Computed values

Ta5Sn2Si in I4/mcm; r2SCAN; electron occupation of the 3p subshell per silicon atom 2.9; normalized first moment of the occupied Si 3p projected density of states about E_F -4.55 eV
Nb5In in Cmmm; r2SCAN; G-modulus 57.6 GPa; E 155 GPa; Poisson's coefficient ν 0.34; ρ 8.67 g/cm^3; bulk modulus −V(∂P/∂V) 162 GPa; A_U 0.15
Bi4SnS7 in P2_1/m; r2SCAN+rVV10; b-axis hole mass m_h,b 0.57 m_0; hole effective mass at 16° from the a* axis 0.65 m_0; valence-band hole effective mass at an angle of 16° to c 0.96 m_0
Fe3CoAs4 in Pm; r2SCAN; atomic volume 14 Å³ per atom